Calculated properties

Calculations on Cs<sub>2</sub>Sn<sub>4</sub>Se<sub>9</sub> (P1, #1) with r2SCAN+rVV10 yield a density of 4.93 g/cm³, an energy above competing phases of 37 meV/atom and a cohesive energy of 3.33 eV/atom. Calculations on PrAsS (Pnma) (no spin) with PBE yield a density of 5.87 g/cm³ and a states at Fermi level of 0.01 per eV per atom. With r2SCAN+U, we obtain for Cs3NiCl5 (I4/mcm) a density of 3.36 g/cm³. Calculations on CoCuF6Mn (No. 1) with r2SCAN+U yield a density of 4.46 g/cm³ and an energy above competing phases of 3 meV/atom. Calculations on Mn5O9 (C2/m) with r2SCAN+U yield a density of 4.90 g/cm³, an energy above competing phases of 54 meV/atom and a states at Fermi level of 0.06 per eV per atom. With r2SCAN+D4, we obtain for (C<sub>2</sub>H<sub>6</sub>O)(Br<sub>2</sub>) (C2/c, #15) a density of 2.14 g/cm³ and an energy above competing phases of 216 meV/atom. Calculations on LiNi<sub>4</sub>O<sub>5</sub> (C2/m, #12) with r2SCAN+U yield a density of 6.00 g/cm³, an energy above competing phases of 19 meV/atom and a states at Fermi level of 0.22 per eV per atom. Calculations on Cs<sub>2</sub>TcI<sub>6</sub> (P-3m1, #164) with r2SCAN+rVV10 yield a density of 5.05 g/cm³, an energy above competing phases of 37 meV/atom and a cohesive energy of 2.84 eV/atom. With r²SCAN, we obtain for CaAl<sub>2</sub>SiO<sub>6</sub> (P-1, #2) a density of 3.43 g/cm³, an energy above competing phases of 18 meV/atom and a cohesive energy of 6.39 eV/atom. In the lab, CaAl2SiO6 (diopside type, C2/c) shows a density of 3.435 g/cm³ (298 K, X-ray). Calculations on Sr<sub>2</sub>PtH<sub>6</sub> (I4/mmm, #139) with r²SCAN yield a density of 5.50 g/cm³, an energy above competing phases of 96 meV/atom and a cohesive energy of 3.16 eV/atom. With r2SCAN+rVV10, we obtain for SrCuScSe<sub>3</sub> (Cmcm, #63) a density of 5.36 g/cm³, an energy above competing phases of -33 meV/atom and a cohesive energy of 4.77 eV/atom. Calculations on Cs<sub>4</sub>CoO<sub>4</sub> (I-42m, #121) with PBE yield a density of 3.67 g/cm³ and a cohesive energy of 3.44 eV/atom. With r2SCAN+D4, we obtain for Zr2TiSe2S4 (P-3m1) a density of 4.15 g/cm³ and an energy above competing phases of 7 meV/atom. With r²SCAN, we obtain for Rh<sub>4</sub>AgZn<sub>5</sub> (P4/m, #83) a density of 10.29 g/cm³, an energy above competing phases of -4 meV/atom, a cohesive energy of 3.61 eV/atom and a states at Fermi level of 0.37 per eV per atom. Calculations on NaRuIF<sub>5</sub> (P-1, #2) with r2SCAN+rVV10 yield a density of 4.38 g/cm³, an energy above competing phases of 40 meV/atom and a cohesive energy of 3.72 eV/atom. With PBE, we obtain for MgBe<sub>2</sub>Cl<sub>6</sub> (Fdd2, #43) a density of 1.62 g/cm³ and a cohesive energy of 3.53 eV/atom. Calculations on double perovskite Ca2CoWO6 with PBE yield a density of 5.88 g/cm³, an energy above competing phases of 66 meV/atom and a cohesive energy of 5.91 eV/atom. With r2SCAN+U, we obtain for LiCrO(AsO<sub>4</sub>) (Pc, #7) a density of 3.85 g/cm³. With r²SCAN, we obtain for Li4Sn (I-42d) a density of 2.61 g/cm³, an energy above competing phases of 33 meV/atom and a cohesive energy of 2.28 eV/atom. With r²SCAN, we obtain for CdSO3 (Pnma) a density of 4.91 g/cm³, an energy above competing phases of 109 meV/atom and a cohesive energy of 3.86 eV/atom. With r²SCAN, we obtain for Sr<sub>2</sub>Au<sub>6</sub>Cd<sub>11</sub> (R-3m, #166) a density of 10.38 g/cm³, an energy above competing phases of 37 meV/atom and a states at Fermi level of 0.35 per eV per atom. Calculations on Ti<sub>3</sub>PtB<sub>4</sub> (Pmmm, #47) with PBE yield a density of 7.66 g/cm³, an energy above competing phases of 34 meV/atom, a cohesive energy of 6.80 eV/atom and a states at Fermi level of 0.30 per eV per atom. Calculations on Ge2O3Cl2 (R-3) with r2SCAN+rVV10 yield a density of 3.06 g/cm³, an energy above competing phases of 156 meV/atom and a cohesive energy of 4.24 eV/atom. With r2SCAN+rVV10, we obtain for CaCu<sub>5</sub>As<sub>3</sub> (Cmcm, #63) a density of 6.76 g/cm³, an energy above competing phases of 22 meV/atom, a cohesive energy of 3.87 eV/atom and a states at Fermi level of 0.33 per eV per atom.